| formula | space group | theory | remark | result |
|---|---|---|---|---|
| SrNi2O4 | #11 | r2SCAN+U | - | √⟨u_a²⟩ of O at 298 K 0.073 Å; u_rms(O) along b at 298 K 0.080 Å; rms displacement of O along c at 298 K 0.080 Å |
| monoclinic YBO3 | - | r²SCAN | without LO-TO splitting | highest Γ-point phonon frequency 1204 1/cm |